Calculated properties

- gaseous gallium triiodide (GaI3), Ga atom (bonded to 3 I), one molecule in free space: r²SCAN+rVV10 gallium–iodine bond length 2.46 Å